Calculated properties

| Crystal | Space group | System | Theory | Remark | Result |
|---|---|---|---|---|---|
| carborundum (SiC) | F-43m | substitutional B on the Si site at the Si-core 30° Shockley partial, Burgers vector 1/6⟨112⟩, line along ⟨110⟩, glide plane (111), core structure: glide set, with its core atoms paired along the line, one defect per 12.3 Å of line | r2SCAN meta-GGA | this method missed its lab check in Si | E_b to the dislocation (E_b > 0 attractive), E_F at midgap, q_core = +1, q_bulk = -1 2.05 eV; segregation energy to the dislocation for charge state +1, sign chosen so that positive means attraction 3.64 eV; segregation energy to the dislocation for charge state 0, sign chosen so that positive means attraction 2.20 eV; segregation energy to the dislocation for charge state -1, sign chosen so that positive means attraction 0.74 eV |
| elemental silicon (Si) | Fd-3m | Si-site Ti at a full 60° dislocation, Burgers vector 1/2⟨110⟩, line along ⟨110⟩, glide plane (111), core structure: glide set, with a 5/7 ring and its core atoms paired along the line, one defect per 15.4 Å of line | HSE06 on r2SCAN geometries | the same calculation in r2SCAN missed its lab check | segregation energy to the dislocation for charge state 0, sign chosen so that positive means attraction 1.51 eV |
| GaAs | F-43m | Bi on As's site at the As core of the 90° Shockley partial, Burgers vector 1/6⟨112⟩, line along ⟨110⟩, glide plane (111), core structure: glide set, with the double-period reconstruction, one defect per 16.0 Å of line | HSE06 on r2SCAN geometries | the same calculation in r2SCAN missed its lab check in Si | segregation energy to the dislocation for charge state 0, sign chosen so that positive means attraction 0.52 eV |
| Pt | Fm-3m | Ni on Pt's site at the 1/2⟨110⟩ 60° dislocation, Burgers vector 1/2⟨110⟩, line along ⟨110⟩, glide plane (111), one defect per 8.3 Å of line | DFT (PBEsol) | the same calculation in r2SCAN missed its lab check in other metals | E_b to the dislocation, positive if attractive 0.12 eV |